DFT results

| formula | symmetry | case | method | E_strain [meV/atom] | mean in-plane normal stress in the tension-positive convention [GPa] |
|---|---|---|---|---|---|
| AsNb3P2 | C2, #5 | +2.4% equibiaxial strain in (100), other strain components zero | r²SCAN | 24.20 | 9.285 |